Relaxed structures from a DFT study of interstitial O near the interface of amorphous HfO2 on monolayer MoS2

They can include metastable forms and reference structures, such as a clean host or a free molecule. Learned potentials proposed many of the starting structures, and made any amorphous part.

A periodic cell (H8Hf46Mo16O97S32), relaxed in r2SCAN+rVV10:
199
Lattice="12.6898 0 0 0 10.9897 0 0 0 19.6023" pbc="T T T"
S 1.069 1.256 1.492
S 4.243 1.264 1.485
S 7.428 1.273 1.493
S 10.6 1.28 1.537
S 2.646 4 1.49
S 5.832 4.01 1.479
S 9.021 4.015 1.51
S 12.178 4.009 1.489
S 1.075 6.765 1.468
S 4.237 6.767 1.488
S 7.431 6.771 1.489
S 10.599 6.764 1.481
S 2.67 9.516 1.477
S 5.833 9.515 1.516
S 9.006 9.543 1.53
S 12.185 9.525 1.474
Mo 2.658 0.348 3.047
Mo 4.244 3.096 3.042
Mo 7.417 3.107 3.047
Mo 2.659 5.843 3.03
Mo 5.835 5.847 3.032
Mo 12.189 5.85 3.037
Mo 9.01 5.856 3.047
Mo 1.083 8.592 3.027
Mo 4.246 8.595 3.05
Mo 10.613 8.593 3.035
Mo 12.187 0.341 3.063
Mo 5.832 0.356 3.054
Mo 8.999 0.371 3.077
Mo 1.071 3.091 3.052
Mo 10.604 3.118 3.076
Mo 7.411 8.591 3.055
S 1.069 1.253 4.602
S 4.243 1.264 4.602
S 7.402 1.284 4.622
S 10.593 1.277 4.628
S 2.662 4.023 4.593
S 5.823 4.023 4.596
S 8.998 4.035 4.616
S 12.198 4.04 4.613
S 1.091 6.761 4.591
S 4.248 6.753 4.592
S 7.414 6.762 4.597
S 10.601 6.765 4.595
S 2.658 9.501 4.604
S 5.828 9.509 4.62
S 9.011 9.487 4.582
S 12.199 9.486 4.584
H 8.954 10.063 6.702
H 11.347 7.572 6.949
O 2.089 2.057 7.125
O 3.434 2.654 7.128
H 9.014 3.458 7.137
O 11.934 10.735 7.198
O 11.945 2.637 7.345
O 9.155 10.754 7.343
O 12.223 7.635 7.351
Hf 10.682 1.187 7.491
H 6.334 5.482 7.482
O 1.551 4.75 7.647
O 6.787 6.345 7.559
O 3.603 6.621 7.708
O 4.358 9.963 7.849
O 8.942 2.864 7.904
O 5.472 3.988 7.88
O 1.979 9.973 7.983
Hf 3.607 4.638 8.247
O 5.33 1.176 8.292
Hf 3.256 0.797 8.35
O 11.17 5.039 8.396
Hf 0.077 9.439 8.389
Hf 0.77 2.988 8.526
O 7.629 8.99 8.503
Hf 0.199 5.98 8.572
Hf 3.31 8.331 8.591
Hf 6.735 2.676 8.67
Hf 6.064 10.259 8.853
O 1.339 7.681 9.049
O 7.606 0.697 9.277
O 0.943 1.208 9.347
Hf 7.278 7.052 9.28
O 10.508 0.754 9.411
O 9.216 6.483 9.419
O 10.786 8.891 9.425
Hf 9.168 10.074 9.422
O 5.343 8.13 9.537
O 2.962 3.096 9.582
O 7.586 4.501 9.604
Hf 9.711 4.453 9.641
O 0.704 4.419 9.986
O 3.759 5.48 10.18
O 3.217 0.283 10.307
O 0.464 9.814 10.364
O 6.072 2.591 10.531
O 12.297 6.64 10.485
O 11.28 3.224 10.551
O 3.11 8.352 10.714
O 5.852 10.637 10.779
Hf 10.308 7.41 10.944
O 8.515 8.568 10.867
O 8.685 2.705 10.98
O 6.524 6.27 11.108
Hf 1.227 0.586 11.199
Hf 4.633 7.004 11.244
Hf 0.935 8.074 11.186
Hf 10.416 1.607 11.299
O 8.987 10.961 11.334
Hf 7.217 1.1 11.415
O 10.349 5.383 11.382
Hf 3.018 3.989 11.463
Hf 6.916 4.213 11.579
Hf 12.293 4.755 11.704
Hf 4.102 10.244 11.84
O 1.604 5.414 12.036
O 1.849 2.332 12.126
O 12.122 0.8 12.22
O 11.711 8.349 12.153
O 4.966 4.226 12.311
O 5.261 8.636 12.462
O 2.125 10.241 12.459
Hf 8.351 9.334 12.773
O 6.968 2.461 13.034
O 8.296 4.715 13.033
O 9.375 7.43 12.999
O 1.593 7.902 13.031
O 4.579 0.653 13.07
O 3.843 6.563 13.11
O 7.194 10.902 13.158
O 9.894 1.739 13.284
O 12.373 3.601 13.396
O 12.257 6.174 13.627
O 10.029 9.874 13.558
O 2.884 4.033 13.708
Hf 1.897 6.102 14
Hf 11.26 0.399 14.142
Hf 11.148 7.98 14.079
Hf 1.407 2.626 14.161
O 6.115 5.982 14.184
Hf 8.63 3.051 14.288
Hf 5.104 7.771 14.306
Hf 5.981 0.923 14.436
Hf 4.738 4.489 14.449
Hf 8.146 6.323 14.392
O 7.265 8.352 14.377
Hf 1.687 9.483 14.378
O 12.341 9.632 14.566
O 1.798 0.569 14.664
O 3.64 9.125 14.829
O 4.885 2.531 15.147
O 10.081 6.192 15.142
Hf 11.655 4.81 15.176
O 1.029 4.6 15.329
O 12.535 1.784 15.367
O 1.442 7.572 15.374
O 7.612 1.818 15.533
O 10.275 3.3 15.477
O 7.893 4.562 15.509
O 3.543 5.885 15.462
O 5.798 10.346 15.654
O 10.268 0.576 15.819
O 10.015 8.739 15.877
O 2.35 2.622 16.12
O 5.337 7.843 16.341
O 12.076 6.594 16.39
O 7.939 6.97 16.469
O 5.372 4.541 16.603
Hf 7.167 8.932 16.567
O 1.726 9.707 16.642
Hf 1.36 0.747 16.72
Hf 3.986 9.545 16.832
Hf 11.31 2.126 17.05
Hf 4.319 2.484 17.104
Hf 10.258 7.137 17.11
O 11.923 4.128 17.167
Hf 0.911 7.767 17.243
O 8.167 10.56 17.162
O 3.425 0.558 17.295
Hf 1.316 4.017 17.299
Hf 7.279 5.108 17.323
Hf 10.345 10.214 17.347
O 12.154 0.156 17.428
Hf 3.893 6.028 17.443
Hf 7.826 1.585 17.501
O 1.716 5.962 17.841
O 3.158 7.953 17.793
O 5.88 1.583 17.924
O 11.697 8.489 17.93
O 0.632 2.248 18.02
O 3.342 4.037 18.05
O 7.879 3.469 18.144
O 5.747 9.482 18.12
O 9.82 1.325 18.193
O 9.254 5.674 18.215
O 9.053 8.537 18.242
O 5.754 6.157 18.502
H 5.934 10.36 18.488
H 9.629 4.883 18.618
H 5.923 6.978 18.979
H 8.934 8.422 19.191

A periodic cell (H8Hf46Mo16O97S32, charge -1, net moment 1 μB), relaxed in r2SCAN+rVV10:
199
Lattice="12.6898 0 0 0 10.9897 0 0 0 19.6023" pbc="T T T"
S 7.8 1.345 1.488
S 11.021 1.356 1.518
S 6.209 4.096 1.528
S 9.418 4.078 1.504
S 12.61 4.086 1.528
S 1.501 6.84 1.544
S 7.802 6.838 1.512
S 11.011 6.826 1.489
S 9.423 9.6 1.512
S 12.619 9.592 1.503
S 1.496 1.35 1.551
S 4.634 1.355 1.563
S 3.065 4.096 1.587
S 4.621 6.859 1.59
S 3.084 9.601 1.561
S 6.223 9.59 1.563
Mo 9.409 0.442 3.04
Mo 9.407 5.919 3.041
Mo 11.02 8.665 3.037
Mo 3.06 0.436 3.128
Mo 6.241 0.438 3.097
Mo 12.586 0.423 3.083
Mo 1.477 3.173 3.125
Mo 4.657 3.183 3.124
Mo 7.819 3.177 3.054
Mo 11.002 3.188 3.076
Mo 3.062 5.927 3.136
Mo 6.234 5.926 3.089
Mo 12.589 5.923 3.074
Mo 1.487 8.671 3.092
Mo 4.654 8.678 3.134
Mo 7.825 8.668 3.072
S 10.973 1.347 4.622
S 7.842 1.355 4.591
S 6.269 4.098 4.641
S 9.402 4.101 4.618
S 12.565 4.11 4.647
S 7.842 6.837 4.623
S 10.978 6.835 4.588
S 9.434 9.579 4.577
S 12.58 9.57 4.615
S 1.45 1.333 4.658
S 4.663 1.348 4.677
S 3.07 4.091 4.692
S 1.462 6.843 4.663
S 4.671 6.834 4.678
S 3.056 9.583 4.678
S 6.268 9.59 4.666
H 9.275 10.204 6.72
O 7.38 2.561 6.856
H 11.261 7.388 7.022
H 8.329 2.598 7.142
O 2.451 1.972 7.187
O 12.208 2.525 7.202
O 11.871 10.604 7.235
H 6.251 5.461 7.36
O 12.161 7.504 7.352
O 9.191 10.898 7.385
O 6.62 6.348 7.512
O 3.534 6.748 7.517
O 1.533 4.782 7.551
Hf 10.782 1.283 7.702
O 5.106 4.005 7.666
O 4.248 9.773 7.834
O 1.843 9.738 7.992
O 9.529 2.779 8.178
Hf 3.478 4.891 8.23
Hf 2.997 0.458 8.329
O 5.007 1.059 8.289
Hf 1.068 2.865 8.314
O 11.062 5.054 8.368
O 7.517 9.01 8.442
Hf 12.563 9.289 8.427
Hf 6.279 2.647 8.504
Hf 0.103 5.849 8.596
Hf 3.21 8.229 8.704
Hf 5.923 10.223 8.865
O 1.268 7.518 9.135
Hf 7.158 7.092 9.214
O 7.426 0.657 9.273
O 0.984 1.137 9.3
O 9.025 6.385 9.387
O 10.626 8.778 9.366
Hf 9.067 10.085 9.409
O 2.985 3.256 9.512
O 7.42 4.285 9.468
Hf 9.571 4.295 9.492
O 10.602 0.57 9.568
O 5.239 8.083 9.6
O 0.673 4.277 9.963
O 3.532 5.699 10.097
O 3.072 0.156 10.338
O 0.368 9.712 10.389
O 12.131 6.546 10.463
O 5.864 2.544 10.562
O 11.143 3.165 10.578
O 8.377 8.54 10.82
O 5.694 10.583 10.792
Hf 10.128 7.297 10.9
O 3.022 8.298 10.866
O 6.477 6.208 11.01
O 8.528 2.67 11.094
Hf 1.082 0.52 11.202
Hf 0.812 7.937 11.213
Hf 10.262 1.575 11.339
Hf 2.76 4.059 11.348
O 8.832 10.935 11.317
Hf 7.035 1.093 11.371
O 10.2 5.308 11.38
Hf 4.592 6.897 11.358
Hf 6.797 4.152 11.469
Hf 12.121 4.683 11.627
Hf 3.956 10.142 11.851
O 1.426 5.541 11.981
O 1.702 2.343 12.062
O 11.544 8.263 12.117
O 4.773 4.468 12.166
O 12.002 0.784 12.269
O 5.241 8.586 12.469
O 1.99 10.27 12.517
Hf 8.199 9.326 12.731
O 6.752 2.47 13.048
O 8.103 4.713 13.024
O 9.198 7.408 12.972
O 4.423 0.559 13.107
O 1.413 7.927 13.085
O 3.693 6.626 13.229
O 7.069 10.911 13.151
O 9.761 1.701 13.333
O 12.246 3.621 13.381
O 9.883 9.853 13.538
O 2.712 4.059 13.627
O 12.137 6.195 13.693
Hf 1.72 6.108 14.011
Hf 10.985 7.969 14.034
Hf 1.26 2.628 14.126
Hf 11.12 0.369 14.167
Hf 8.468 3.045 14.243
O 5.961 6.017 14.202
Hf 5.012 7.838 14.347
Hf 5.832 0.918 14.412
Hf 4.568 4.527 14.379
Hf 8.002 6.308 14.378
O 7.165 8.363 14.411
Hf 1.542 9.488 14.409
O 12.188 9.593 14.583
O 1.643 0.572 14.681
O 3.502 9.133 14.855
O 4.734 2.567 15.09
O 9.946 6.224 15.139
Hf 11.505 4.813 15.185
O 0.876 4.584 15.324
O 12.391 1.795 15.361
O 1.335 7.558 15.424
O 7.477 1.82 15.523
O 10.122 3.31 15.467
O 7.772 4.556 15.505
O 3.344 5.769 15.511
O 5.681 10.314 15.652
O 10.125 0.572 15.848
O 9.835 8.768 15.913
O 2.22 2.633 16.099
O 5.206 7.83 16.384
O 11.936 6.573 16.457
O 7.799 6.957 16.482
O 5.251 4.531 16.607
Hf 7.061 8.935 16.584
Hf 1.238 0.759 16.724
O 1.593 9.712 16.676
Hf 3.856 9.546 16.857
Hf 11.174 2.126 17.043
Hf 4.198 2.519 17.058
Hf 10.111 7.154 17.109
O 11.786 4.115 17.174
O 8.028 10.572 17.217
O 3.309 0.57 17.284
Hf 1.183 4.021 17.289
Hf 7.153 5.1 17.314
Hf 0.772 7.759 17.27
O 12.027 0.164 17.431
Hf 3.762 6.012 17.447
Hf 10.209 10.223 17.388
Hf 7.709 1.602 17.482
O 3.029 7.945 17.822
O 5.76 1.618 17.892
O 1.578 5.954 17.88
O 0.517 2.253 18.027
O 11.542 8.512 17.954
O 3.208 4.026 18.061
O 9.703 1.329 18.222
O 7.786 3.478 18.157
O 9.134 5.692 18.237
O 5.611 9.491 18.15
O 8.875 8.527 18.274
O 5.637 6.138 18.523
H 5.812 10.375 18.496
H 9.514 4.883 18.597
H 5.797 7 18.926
H 8.726 8.31 19.199

A periodic cell (H8Hf46Mo16O97S32, charge -2), relaxed in r2SCAN+rVV10:
199
Lattice="12.6898 0 0 0 10.9897 0 0 0 19.6023" pbc="T T T"
S 7.894 1.355 1.434
S 11.132 1.365 1.444
S 11.112 6.825 1.448
S 1.598 1.359 1.493
S 4.735 1.364 1.521
S 0.028 4.099 1.48
S 6.308 4.11 1.501
S 9.514 4.088 1.458
S 1.604 6.843 1.512
S 7.894 6.843 1.482
S 0.033 9.591 1.457
S 3.186 9.597 1.515
S 6.325 9.597 1.527
S 9.527 9.592 1.453
S 3.172 4.112 1.554
S 4.72 6.873 1.573
Mo 9.521 0.446 2.96
Mo 12.686 0.431 3.025
Mo 7.924 3.182 3.014
Mo 11.105 3.188 3.018
Mo 0 5.927 3.038
Mo 9.507 5.926 3.006
Mo 7.931 8.677 3.035
Mo 11.122 8.669 2.993
Mo 3.151 0.434 3.071
Mo 6.35 0.445 3.055
Mo 1.581 3.178 3.077
Mo 4.756 3.192 3.09
Mo 3.161 5.936 3.112
Mo 6.334 5.935 3.068
Mo 1.588 8.677 3.055
Mo 4.755 8.693 3.106
S 7.985 1.347 4.544
S 9.543 9.6 4.53
S 1.541 1.332 4.611
S 4.742 1.338 4.61
S 11.067 1.352 4.561
S 6.371 4.101 4.617
S 9.511 4.098 4.575
S 12.664 4.103 4.603
S 7.947 6.849 4.595
S 11.078 6.843 4.552
S 1.556 6.854 4.636
S 3.149 9.597 4.642
S 6.376 9.609 4.634
S 12.676 9.588 4.577
S 3.165 4.093 4.665
S 4.768 6.849 4.663
H 5.91 1.713 6.498
O 6.798 2.059 6.659
H 9.207 10.152 6.727
H 11.248 7.5 6.971
O 2.415 2.098 7.233
O 11.96 2.598 7.334
O 12.128 7.622 7.347
O 11.697 10.764 7.276
O 9.045 10.843 7.379
H 6.194 5.487 7.451
O 6.644 6.353 7.517
O 1.512 4.812 7.596
Hf 10.468 1.393 7.679
O 3.537 6.676 7.661
O 4.217 9.849 7.827
O 5.265 4.019 7.941
O 1.809 9.861 7.976
O 9.02 2.82 8.22
Hf 0.928 2.913 8.315
Hf 3.521 4.77 8.33
O 11.003 5.124 8.286
Hf 3.038 0.608 8.371
O 5.035 1.121 8.399
Hf 12.528 9.441 8.365
O 7.474 8.998 8.509
Hf 6.713 2.671 8.565
Hf 0.078 5.915 8.575
Hf 3.16 8.291 8.643
Hf 5.889 10.268 8.867
O 1.227 7.594 9.11
O 7.431 0.665 9.32
O 0.938 1.193 9.316
Hf 7.131 7.052 9.251
O 9.051 6.488 9.373
O 10.621 8.85 9.404
Hf 9.015 10.073 9.437
O 10.428 0.683 9.531
Hf 9.574 4.407 9.464
O 2.879 3.222 9.612
O 7.45 4.479 9.574
O 5.202 8.102 9.578
O 0.487 4.309 9.877
O 3.588 5.584 10.218
O 3.035 0.23 10.38
O 0.3 9.802 10.352
O 5.921 2.572 10.536
O 12.148 6.59 10.488
O 11.041 3.198 10.556
O 2.978 8.364 10.785
O 5.656 10.583 10.808
Hf 10.133 7.35 10.917
O 8.362 8.544 10.87
O 8.458 2.665 11.138
O 6.406 6.243 11.099
Hf 1.05 0.573 11.193
Hf 0.774 8.057 11.171
Hf 4.544 7.018 11.29
Hf 6.99 1.088 11.423
Hf 10.198 1.606 11.352
O 10.183 5.357 11.35
O 8.792 10.936 11.364
Hf 2.888 3.996 11.474
Hf 6.79 4.164 11.53
Hf 12.11 4.692 11.613
Hf 3.915 10.207 11.881
O 1.426 5.367 12.012
O 1.697 2.326 12.125
O 11.537 8.312 12.143
O 11.954 0.806 12.257
O 4.818 4.245 12.317
O 5.139 8.624 12.518
O 1.919 10.235 12.49
Hf 8.181 9.32 12.768
O 9.192 7.405 13.006
O 1.417 7.881 13.036
O 4.393 0.616 13.126
O 6.748 2.433 13.107
O 8.124 4.692 13.059
O 3.672 6.559 13.135
O 7.015 10.873 13.19
O 9.726 1.693 13.358
O 12.203 3.601 13.384
O 9.864 9.847 13.567
O 2.72 4.016 13.726
O 12.108 6.177 13.669
Hf 1.715 6.076 13.983
Hf 1.226 2.613 14.149
Hf 10.971 7.951 14.057
Hf 11.1 0.362 14.161
O 5.946 5.97 14.214
Hf 8.444 3.021 14.287
Hf 4.935 7.748 14.343
Hf 4.583 4.459 14.439
Hf 7.977 6.296 14.395
O 7.105 8.333 14.414
Hf 1.514 9.455 14.389
Hf 5.816 0.899 14.459
O 12.17 9.583 14.591
O 1.613 0.544 14.684
O 3.473 9.114 14.853
O 4.71 2.511 15.165
Hf 11.485 4.791 15.17
O 9.916 6.183 15.151
O 0.858 4.576 15.332
O 12.362 1.776 15.374
O 1.299 7.539 15.389
O 10.1 3.289 15.492
O 7.729 4.536 15.526
O 3.382 5.851 15.473
O 7.448 1.797 15.576
O 5.633 10.323 15.709
O 10.107 0.547 15.848
O 9.815 8.733 15.906
O 2.178 2.6 16.127
O 11.911 6.57 16.419
O 5.171 7.816 16.373
O 7.77 6.934 16.487
O 5.215 4.509 16.626
Hf 7.017 8.904 16.587
Hf 1.195 0.729 16.729
O 1.564 9.686 16.664
Hf 3.827 9.529 16.856
Hf 11.139 2.108 17.054
Hf 4.152 2.475 17.112
Hf 10.089 7.126 17.11
O 11.754 4.108 17.174
Hf 0.745 7.745 17.246
O 7.996 10.541 17.211
O 3.263 0.541 17.318
Hf 1.141 3.998 17.301
Hf 7.128 5.078 17.334
O 11.996 0.135 17.437
Hf 3.732 6.005 17.438
Hf 10.177 10.198 17.385
Hf 7.667 1.566 17.536
O 1.547 5.942 17.848
O 2.996 7.927 17.814
O 11.518 8.483 17.944
O 5.719 1.601 17.951
O 0.464 2.229 18.032
O 3.165 4.021 18.058
O 9.673 1.294 18.224
O 7.765 3.453 18.165
O 9.107 5.667 18.231
O 5.578 9.419 18.168
O 8.849 8.501 18.263
O 5.605 6.132 18.505
H 9.486 4.873 18.626
H 5.787 10.273 18.574
H 5.758 6.981 18.939
H 8.703 8.296 19.192

A periodic cell (H8Hf46Mo16O97S32), relaxed in r2SCAN+rVV10:
199
Lattice="12.6898 0 0 0 10.9897 0 0 0 19.6023" pbc="T T T"
S 7.871 1.468 1.442
S 6.324 4.232 1.439
S 12.654 4.207 1.446
S 11.071 6.941 1.421
S 1.544 6.977 1.445
S 9.488 9.73 1.438
S 12.677 9.713 1.421
S 4.712 1.441 1.453
S 1.554 1.453 1.451
S 11.074 1.474 1.457
S 3.135 4.224 1.504
S 9.493 4.196 1.453
S 4.719 7.012 1.499
S 7.876 6.959 1.453
S 3.152 9.719 1.474
S 6.303 9.719 1.491
Mo 12.654 0.536 3.004
Mo 3.128 0.558 3.034
Mo 6.301 0.555 3.031
Mo 9.471 0.559 2.993
Mo 1.519 3.274 3.024
Mo 4.772 3.278 2.989
Mo 7.896 3.306 2.998
Mo 11.073 3.302 3.022
Mo 9.477 6.041 2.989
Mo 12.659 6.041 3.001
Mo 3.137 6.102 3.022
Mo 6.303 6.053 3.023
Mo 1.55 8.794 3.008
Mo 7.897 8.793 3.007
Mo 11.086 8.786 2.964
Mo 4.73 8.811 3.058
S 3.187 4.222 4.444
S 11.056 6.961 4.524
S 9.507 9.69 4.512
S 12.652 9.687 4.544
S 1.516 1.448 4.571
S 11.04 1.45 4.565
S 4.72 1.479 4.589
S 7.896 1.479 4.566
S 6.322 4.214 4.569
S 9.478 4.223 4.566
S 12.648 4.223 4.582
S 1.538 6.969 4.583
S 4.73 6.97 4.606
S 7.904 6.963 4.565
S 3.119 9.717 4.596
S 6.333 9.717 4.603
O 3.379 4.224 5.911
H 8.976 10.062 6.677
H 11.172 7.38 7.041
O 2.332 1.892 7.186
H 8.977 3.374 7.168
O 11.991 2.529 7.318
O 11.822 10.593 7.255
O 9.068 10.762 7.33
H 6.275 5.385 7.427
O 12.067 7.451 7.393
Hf 10.668 1.14 7.546
O 6.669 6.273 7.516
O 3.554 6.629 7.531
O 1.442 4.72 7.632
O 5.326 3.866 7.801
O 4.232 9.732 7.833
O 8.887 2.765 7.921
O 1.836 9.713 7.977
Hf 3.529 4.71 8.079
O 5.096 1.042 8.24
Hf 3.02 0.445 8.318
Hf 0.974 2.791 8.324
O 10.977 4.901 8.395
Hf 12.595 9.239 8.429
O 7.487 8.942 8.463
Hf 0.029 5.783 8.593
Hf 6.525 2.55 8.65
Hf 3.196 8.142 8.665
Hf 5.901 10.17 8.848
O 1.225 7.46 9.08
O 7.431 0.628 9.245
Hf 7.124 7.013 9.245
O 0.943 1.066 9.316
O 10.408 0.675 9.438
O 2.943 3.164 9.441
O 9.042 6.382 9.415
O 10.623 8.807 9.403
Hf 9.02 10.026 9.4
Hf 9.523 4.348 9.64
O 7.405 4.362 9.559
O 5.209 8.011 9.578
O 0.652 4.193 10.026
O 3.536 5.583 10.019
O 3.085 0.111 10.316
O 12.087 6.499 10.448
O 0.369 9.64 10.377
O 5.87 2.501 10.512
O 11.076 3.161 10.592
O 2.984 8.219 10.82
O 8.358 8.51 10.833
O 5.721 10.537 10.781
Hf 10.122 7.317 10.935
O 8.501 2.615 10.998
O 6.447 6.2 11.073
Hf 1.087 0.461 11.203
Hf 0.81 7.854 11.2
Hf 10.251 1.532 11.319
Hf 2.677 4.012 11.253
Hf 4.523 6.808 11.323
O 8.81 10.898 11.308
Hf 7.034 1.039 11.416
O 10.159 5.299 11.402
Hf 6.728 4.146 11.528
Hf 12.101 4.662 11.666
Hf 3.96 10.087 11.831
O 1.4 5.548 11.944
O 1.691 2.275 12.05
O 4.731 4.412 12.139
O 11.552 8.224 12.127
O 11.971 0.716 12.215
O 5.196 8.522 12.444
O 2.012 10.212 12.506
Hf 8.179 9.278 12.749
O 6.736 2.436 13.013
O 8.093 4.66 13.009
O 9.193 7.373 12.978
O 4.454 0.52 13.053
O 1.393 7.886 13.073
O 3.662 6.564 13.21
O 7.078 10.88 13.182
O 9.732 1.671 13.294
O 12.232 3.556 13.368
O 9.875 9.808 13.521
O 2.666 4.033 13.587
O 12.102 6.123 13.65
Hf 1.696 6.063 13.997
Hf 11.104 0.333 14.149
Hf 1.256 2.58 14.114
Hf 10.979 7.928 14.052
O 5.937 5.948 14.178
Hf 8.454 3.002 14.253
Hf 4.98 7.772 14.32
Hf 5.801 0.867 14.428
Hf 4.519 4.479 14.362
Hf 7.978 6.266 14.372
O 7.131 8.31 14.392
Hf 1.531 9.443 14.396
O 12.174 9.567 14.569
O 1.635 0.53 14.66
O 3.487 9.085 14.838
O 4.695 2.514 15.062
O 9.92 6.164 15.126
Hf 11.483 4.763 15.178
O 12.373 1.745 15.341
O 0.851 4.542 15.312
O 1.308 7.515 15.404
O 7.448 1.775 15.505
O 10.104 3.255 15.451
O 7.75 4.513 15.489
O 3.314 5.727 15.491
O 5.646 10.272 15.653
O 10.103 0.525 15.82
O 9.828 8.711 15.884
O 2.198 2.591 16.083
O 11.912 6.543 16.41
O 5.177 7.776 16.358
O 7.773 6.909 16.461
O 5.22 4.475 16.581
Hf 7.027 8.879 16.578
Hf 1.218 0.712 16.706
O 1.575 9.666 16.656
Hf 3.832 9.497 16.843
Hf 11.156 2.074 17.031
Hf 4.173 2.476 17.044
Hf 10.088 7.105 17.095
O 11.758 4.073 17.161
O 8.005 10.519 17.176
O 3.286 0.525 17.265
Hf 1.156 3.976 17.277
Hf 7.126 5.047 17.299
Hf 0.751 7.718 17.255
O 12.005 0.113 17.407
Hf 3.733 5.967 17.429
Hf 10.187 10.175 17.369
Hf 7.686 1.547 17.468
O 3.002 7.895 17.802
O 5.738 1.573 17.865
O 1.547 5.909 17.859
O 11.521 8.46 17.936
O 0.486 2.204 18.004
O 3.179 3.98 18.045
O 7.775 3.425 18.128
O 5.588 9.416 18.139
O 9.683 1.265 18.198
O 9.1 5.648 18.213
O 8.852 8.487 18.247
O 5.61 6.085 18.491
H 5.791 10.287 18.512
H 9.483 4.846 18.588
H 5.768 6.945 18.9
H 8.698 8.251 19.167
